Mn2IrRh2PtAlGa (I212121) was studied in N12 (remark: doubtful: it includes the strain energy of another functional's geometry), where its enthalpy of mixing ΔH_mix from the P-4m2 end members Mn2IrRh2PtAl2 and Mn2IrRh2PtGa2 equals -0.641 meV/atom.